First-principles data

We ran transition-state theory on optB88-vdW//r²SCAN+rVV10 (no better than guessing on published processes) on the initial uptake of bis(ethylbenzene)molybdenum after the inhibitor butanal (100 Pa; a full layer wherever it stays) on bare Mo(110) versus amorphous Si3N4 with 4.3 NH2 and 4.3 NH per nm² (precursor at 10 Pa) (remark: r2SCAN+rVV10 missed its lab check on sticking probabilities; first steps on ideal surfaces, not a film's selectivity; one patch of a glass that a learned potential made; the slab has a lower form; this approach missed its lab check on selectivity; uptake on Mo(110) may be too high; uptake on Si3N4 is rough) and found that its log10 of the uptake rate on Mo(110) over that on Si3N4 (150 °C) is -16.2, its log10 of the uptake rate on Mo(110) over that on Si3N4 (250 °C) is -13.0 and its log10 of the uptake rate on Mo(110) over that on Si3N4 (350 °C) is -10.8.

We ran r²SCAN on an O atom (bonded to 1 In and 2 Ga; 2.30 Å from the defect) at interstitial H (charge -1; as a hydroxyl; nearest metals Ga at 2.4 Å, Ga at 2.5 Å, Zn at 2.8 Å, Ga at 2.9 Å and Ga at 3.1 Å) in non-crystalline InGaZnO₄ (remark: not checked against measurements; a learned potential made the glass; metals trap two of the electrons, and in HSE06 such forms are almost never as stable as charge +1; without the cell's charged background, about 0.2 eV higher per unit of positive charge; with the core hole its sign may differ) and found that its initial-state O 1s binding-energy shift (relative to its element's mean in the defect-free film) is -0.06 eV and its initial-state O 1s binding-energy shift (relative to the same atom without the defect) is 0.06 eV.

We ran r²SCAN + T-matrix and Boltzmann transport on interstitial Ar in diamond cubic Si [Fd-3m] (neutral, 1e20 defects/cm³) (remark: this method missed its lab check) and found that its lattice thermal conductivity at 300 K (with only the defect's force-constant change, as if it had no mass) is 107 W/(m K).

When the gas-phase ion-pair formation e⁻ + Ir(C5Me5)(C2H4)2 → Ir(C2H4)2⁻ + C5Me5⁺ + e⁻ is calculated with PBE0-D3(BJ)//ωB97X-D3(BJ) (remark: not checked against measurements), the thermochemical threshold energy at 0 K is 9.74 eV.

We ran transition-state theory on r²SCAN+rVV10 on the reaction O-H* + HfCp2Cl2 → O-Hf(C5H5)2Cl* + HCl (HfCp2Cl2 = dichlorobis(cyclopentadienyl)hafnium) at a full inhibitor layer of butanethiol (bound by BuSH + OH* → C4H9S* + H2O; 3.3 per nm²) on amorphous HfO₂ with 6.7×10¹⁴ OH/cm² (1.19 nm² supercell, gas pressure 10 Pa) (remark: not checked against measurements; a surface atom is drawn up, over an unknown barrier; from a constrained structure, not a true saddle; one patch of a glass that a learned potential made; the products lie above the transition state; the top may be a constrained point on the way into the layer; with estimated vibrations) and found that its log10 of the net rate per site in s⁻¹, ignoring competing reactions (150 °C) is -13.7, its log10 of the net rate per site in s⁻¹, ignoring competing reactions (250 °C) is -11.2 and its log10 of the net rate per site in s⁻¹, ignoring competing reactions (350 °C) is -9.7.

We ran B3LYP-D4/C-PCM with no outer waters on aqueous [Bi(OH)(H2O)5]²⁺ (pentagonal pyramidal, singlet) and found that its O-H bond length of the most positive H is 0.972 Å, its zero-point energy is 350.7 kJ/mol and its coordination number of Bi is 6.

We ran HSE06 on gadolinium-doped wurtzite Ga₀.₇₅Sc₀.₂₅N (4.17% of cation sites) (fully relaxed, single Ga₃₄Sc₁₂Gd₂N₄₈ SQS) (remark: the same calculation in r2SCAN+rVV10 missed its lab check) and found that its optical permittivity perpendicular to c is 5.40 and its optical permittivity along c is 5.51.

We ran rev-vdW-DF2//r²SCAN+rVV10 on the reaction HF(g) → F(surface) + 1/2 H2(g) on bare TiN(100) following fluorine adsorption, 2.8 × 10¹⁴ cm⁻² F added (0.71 nm² surface cell) (remark: not checked against measurements) and found that its mean reaction energy (from zero up to this coverage) is -1.57 eV.